AgCu8 (P-31m), -0.5% uniaxial strain along [1-100]
functional: PET-OMat-S (machine-learned potential)
energy relative to the unstrained cell: 0.110 meV/atom
uniaxial stress, positive in tension: -0.570 GPa

Au7Cu2In2 intermetallic (Immm), (001)-plane biaxial strain: -1.5%
functional: PET-OMAD-S (machine-learned potential)
energy relative to the unstrained cell: 3.768 meV/atom
mean in-plane stress, positive in tension: -2.415 GPa

lutetium scandium antimonide Lu3ScSb4 (Pm-3m), -1.5% [111] uniaxial strain
functional: PET-OMAD-S+D3(BJ) (machine-learned potential)
energy relative to the unstrained cell: -0.089 meV/atom
uniaxial stress, positive in tension: 0.095 GPa

GeSi7 (Cm), (010)-plane biaxial strain: -0.8%
functional: Tersoff (force field)
energy relative to the unstrained cell: 1.633 meV/atom
mean in-plane stress, positive in tension: -1.608 GPa

hexagonal MoP, (11-20)-plane biaxial strain: -2%
functional: PET-MAD-S 1.6 (machine-learned potential)
energy relative to the unstrained cell: 16.72 meV/atom
mean in-plane stress, positive in tension: -9.765 GPa

thortveitite-type In2Si2O7, (010)-plane biaxial strain: -4.5%
functional: r²SCAN
energy relative to the unstrained cell: 41.82 meV/atom
mean in-plane stress, positive in tension: -12.03 GPa

Al7PAs6 (R3m), (0001)-plane biaxial strain: -1%
functional: PET-MAD-S 1.6 (machine-learned potential)
energy relative to the unstrained cell: 2.115 meV/atom
mean in-plane stress, positive in tension: -1.573 GPa

niobium aluminum nitride Nb2AlN (P63/mmc), (10-10)-plane biaxial strain: +2.4%
functional: MACE-MPA-0 (machine-learned potential)
energy relative to the unstrained cell: 10.90 meV/atom
mean in-plane stress, positive in tension: 5.377 GPa

cesium chromium bromide Cs2CrBr6 (Fm-3m), [110] axis strained by +3%, remaining dimensions unchanged
functional: PET-OMat-S (machine-learned potential)
energy relative to the unstrained cell: 1.240 meV/atom
uniaxial stress, positive in tension: 0.339 GPa

Sn2Ge2Si3 (R3m), (0001)-plane biaxial strain: -1.6%
functional: BEEF-vdW
energy relative to the unstrained cell: 5.910 meV/atom
mean in-plane stress, positive in tension: -2.223 GPa

Nb8Ti intermetallic (I4/mmm), (100)-plane biaxial strain: -3.6%
functional: PET-OMat-S (machine-learned potential)
energy relative to the unstrained cell: 28.90 meV/atom
mean in-plane stress, positive in tension: -7.662 GPa

plattnerite (PbO2), +3% [001]/[110] shear strain
functional: SevenNet-0 (machine-learned potential)
energy relative to the unstrained cell: 1.636 meV/atom
shear stress: 1.198 GPa